InGaZnO4 quenched into the amorphous state at 3 K ps⁻¹, O atom (bonded to 1 In, 1 Ga and 2 Zn; 2.76 Å from the defect) at an O vacancy (charge +2; the missing O was bonded to 1 In, 1 Ga and 2 Zn; nearest metals Zn at 2.1 Å, Zn at 2.3 Å, In at 2.5 Å, Zn at 3.0 Å and Ga at 3.1 Å) by r²SCAN (remark: not checked against measurements; a learned potential made the glass; includes a lasting rearrangement of the glass; without the cell's charged background, about 0.2 eV higher per unit of positive charge; with the core hole its sign may differ) → initial-state contribution to the O 1s binding energy shift from the average over O atoms in the defect-free film 0.93 eV, initial-state chemical shift of the O 1s XPS binding energy from the same atom's defect-free value 0.62 eV
amorphous In-Ga-Zn oxide (In:Ga:Zn = 3:1:2), O atom (bonded to 1 In, 1 Ga and 2 Zn; 3.91 Å from the defect) at an O vacancy (charge +2; the missing O was bonded to 2 In and 1 Zn; nearest metals Zn at 2.0 Å, In at 2.3 Å, In at 2.6 Å, Ga at 3.2 Å and Zn at 3.3 Å) by r²SCAN (remark: not checked against measurements; a learned potential made the glass; without the cell's charged background, about 0.2 eV higher per unit of positive charge; with the core hole its sign may differ) → initial-state contribution to the O 1s binding energy shift from the average over O atoms in the defect-free film 0.68 eV, initial-state chemical shift of the O 1s XPS binding energy from the same atom's defect-free value 0.36 eV
amorphous Ga-Zn-O with Ga:Zn = 1:5, O atom (bonded to 4 Zn; 3.45 Å from the defect) at interstitial H (charge -1; as a hydroxyl; nearest metals Zn at 2.5 Å, Zn at 2.6 Å, Zn at 2.7 Å, Zn at 3.0 Å and Zn at 3.0 Å) by r²SCAN (remark: not checked against measurements; a learned potential made the glass; it may ionize in a larger cell; metals trap two of the electrons, and in HSE06 such forms are almost never as stable as charge +1; without the cell's charged background, about 0.2 eV higher per unit of positive charge; with the core hole its sign may differ) → initial-state contribution to the O 1s binding energy shift from the average over O atoms in the defect-free film -0.38 eV, initial-state chemical shift of the O 1s XPS binding energy from the same atom's defect-free value -0.02 eV
amorphous Ga-Zn-O with Ga:Zn = 5:1, O atom (bonded to 2 Ga and 2 Zn; 3.51 Å from the defect) at an O vacancy (charge +2; the missing O was bonded to 3 Ga; nearest metals Ga at 2.3 Å, Ga at 2.3 Å, Ga at 2.6 Å, Ga at 2.8 Å and Ga at 3.5 Å) by r²SCAN (remark: not checked against measurements; a learned potential made the glass; without the cell's charged background, about 0.2 eV higher per unit of positive charge; with the core hole its sign may differ) → initial-state contribution to the O 1s binding energy shift from the average over O atoms in the defect-free film 0.31 eV, initial-state chemical shift of the O 1s XPS binding energy from the same atom's defect-free value -0.16 eV
non-crystalline In–Ga–Zn oxide with [In]:[Ga]:[Zn] = 1:1:2, O atom (bonded to 1 Ga and 2 Zn; 2.89 Å from the defect) at interstitial H (charge +1; as a hydroxyl; nearest metals Ga at 2.4 Å, Zn at 2.5 Å, Ga at 3.2 Å, In at 3.3 Å and In at 3.6 Å) by r²SCAN (remark: not checked against measurements; a learned potential made the glass; without the cell's charged background, about 0.2 eV higher per unit of positive charge; with the core hole its sign may differ) → initial-state contribution to the O 1s binding energy shift from the average over O atoms in the defect-free film 0.01 eV, initial-state chemical shift of the O 1s XPS binding energy from the same atom's defect-free value 0.09 eV
non-crystalline In–Ga–Zn oxide with [In]:[Ga]:[Zn] = 2:1:1, O atom (bonded to 1 In, 1 Ga and 1 Zn; 3.63 Å from the defect) at an O vacancy (charge 0; the missing O was bonded to 2 In and 2 Zn; nearest metals Zn at 1.6 Å, Zn at 1.9 Å, In at 2.1 Å, In at 2.5 Å and Ga at 3.4 Å) by r²SCAN (remark: not checked against measurements; a learned potential made the glass; with the core hole its sign may differ) → initial-state contribution to the O 1s binding energy shift from the average over O atoms in the defect-free film -0.12 eV, initial-state chemical shift of the O 1s XPS binding energy from the same atom's defect-free value -0.05 eV
a-Ga2O3, O atom (neighbours Ga at 1.80 Å (which has 4 O), Ga at 1.82 Å (4 O), Ga at 2.34 Å (4 O); 3.01 Å from the defect) at an O vacancy (charge 0; the missing O was bonded to 3 Ga; nearest metals Ga at 1.1 Å, Ga at 1.7 Å, Ga at 2.6 Å, Ga at 3.1 Å and Ga at 3.5 Å) by r²SCAN (remark: not checked against measurements; a learned potential made the glass; with the core hole its sign may differ) → initial-state contribution to the O 1s binding energy shift from the average over O atoms in the defect-free film -0.51 eV, initial-state chemical shift of the O 1s XPS binding energy from the same atom's defect-free value -0.53 eV
amorphous In-Ga oxide (In:Ga = 1:1), O atom (bonded to 1 In and 2 Ga; 3.97 Å from the defect) at interstitial H (charge -1; as a hydroxyl; nearest metals In at 2.7 Å, In at 2.7 Å, Ga at 2.9 Å, In at 3.0 Å and In at 3.0 Å) by r²SCAN (remark: not checked against measurements; a learned potential made the glass; metals trap two of the electrons, and in HSE06 such forms are almost never as stable as charge +1; without the cell's charged background, about 0.2 eV higher per unit of positive charge; with the core hole its sign may differ) → initial-state contribution to the O 1s binding energy shift from the average over O atoms in the defect-free film 0.31 eV, initial-state chemical shift of the O 1s XPS binding energy from the same atom's defect-free value -0.10 eV
amorphous In-Ga-Zn oxide (In:Ga:Zn = 2:1:3), O atom (bonded to 1 In and 3 Zn; 2.84 Å from the defect) at an O vacancy (charge +2; the missing O was bonded to 1 In, 1 Ga and 2 Zn; nearest metals Zn at 1.8 Å, In at 2.1 Å, Zn at 2.5 Å, Ga at 2.7 Å and Zn at 3.1 Å) by r²SCAN (remark: not checked against measurements; a learned potential made the glass; includes a lasting rearrangement of the glass; without the cell's charged background, about 0.2 eV higher per unit of positive charge; with the core hole its sign may differ) → initial-state contribution to the O 1s binding energy shift from the average over O atoms in the defect-free film 0.72 eV, initial-state chemical shift of the O 1s XPS binding energy from the same atom's defect-free value 0.43 eV
non-crystalline In–Ga–Zn oxide with [In]:[Ga]:[Zn] = 5:1:6, O atom (bonded to 2 In and 2 Zn; 3.77 Å from the defect) at interstitial H (charge -1; as a hydroxyl; nearest metals Zn at 2.3 Å, Zn at 2.3 Å, Zn at 2.5 Å, In at 2.6 Å and Ga at 2.7 Å) by r²SCAN (remark: not checked against measurements; a learned potential made the glass; it may ionize in a larger cell; metals trap two of the electrons, and in HSE06 such forms are almost never as stable as charge +1; includes a lasting rearrangement of the glass; without the cell's charged background, about 0.2 eV higher per unit of positive charge; with the core hole its sign may differ) → initial-state contribution to the O 1s binding energy shift from the average over O atoms in the defect-free film -0.01 eV, initial-state chemical shift of the O 1s XPS binding energy from the same atom's defect-free value 0.08 eV
amorphous In-Zn-O with In:Zn = 1:5, O atom (bonded to 4 Zn; 2.57 Å from the defect) at an O vacancy holding one H (charge +1; as H on metal; the missing O was bonded to 4 Zn; nearest metals Zn at 1.8 Å, Zn at 1.8 Å, Zn at 2.4 Å, Zn at 2.9 Å and Zn at 3.1 Å) by r²SCAN (remark: not checked against measurements; a learned potential made the glass; without the cell's charged background, about 0.2 eV higher per unit of positive charge; with the core hole its sign may differ) → initial-state contribution to the O 1s binding energy shift from the average over O atoms in the defect-free film 0.27 eV, initial-state chemical shift of the O 1s XPS binding energy from the same atom's defect-free value 0.20 eV
non-crystalline In–Ga–Zn oxide with [In]:[Ga]:[Zn] = 1:3:2, O atom (bonded to 1 In and 2 Ga; 2.69 Å from the defect) at an O vacancy holding two H (charge 0; as two H on metals; the missing O was bonded to 2 In, 1 Ga and 1 Zn; nearest metals In at 1.6 Å, Ga at 1.8 Å, Zn at 2.7 Å, In at 3.3 Å and Ga at 3.8 Å) by r²SCAN (remark: not checked against measurements; a learned potential made the glass; the structure isn't a minimum in HSE06; includes a lasting rearrangement of the glass; with the core hole its sign may differ) → initial-state contribution to the O 1s binding energy shift from the average over O atoms in the defect-free film -0.37 eV, initial-state chemical shift of the O 1s XPS binding energy from the same atom's defect-free value -0.15 eV